DFT results

| formula | symmetry | case | method | remark | result | experiment |
|---|---|---|---|---|---|---|
| Li2V2O5(SO4) | Cm | no spin | r²SCAN+U | - | mass density 2.50 g/cm³ | - |
| LiCaC2N | Pnma | - | r²SCAN+rVV10 | - | ΔE_f -0.56 eV atom⁻¹ | - |
| Li4Ti3O8 | F222 | element: Li | the filling of voids (a learned potential's choice of filling) | - | inserted Li per f.u. 1 | - |
| LiCuO2 | C2/m | - | r2SCAN | - | mass density 4.58 g/cm³; cohesive energy of the solid 4.04 eV atom⁻¹ | - |
| Mg2ZnP2 | Cm | - | HSEsol | - | magnetization M 0.00 Bohr magnetons per atom | - |
| KCuMnF6 | C2/c | - | r2SCAN | - | mass density 3.31 g/cm³; E_hull (compound itself excluded from the hull) 30 meV/atom; cohesive energy of the solid 4.05 eV atom⁻¹ | - |
| Li2CdSiS4 | Pmn21 | - | r²SCAN+rVV10 | - | mass density 2.88 g/cm³; E_hull (compound itself excluded from the hull) -30 meV/atom; cohesive energy of the solid 3.85 eV atom⁻¹ | density = 2.88 g/cm³ (orthorhombic, X-ray density) |
| DyHO | Pnma | - | r2SCAN | 4f levels left out | theoretical E_gap 3.27 eV | - |
| Ni2ScMoO6 | P1 | - | r²SCAN+U | - | magnetization M 0.10 Bohr magnetons per atom | - |
| NaMoO2 | R-3m | element: Mo | PBEsol+U+V (U and V by linear response) | - | energy gap at the PBEsol+U+V level 3.01 eV | - |
| Mn4Si | I4/m | - | LDA, by a search for non-collinear orders | - | net magnetic moment (non-collinear calculation) 0.00 μB per formula unit | - |
| CoGe(BO3)2 | R-3 | - | r²SCAN+U | - | mass density 4.73 g/cm³; E_hull (compound itself excluded from the hull) 9 meV/atom | - |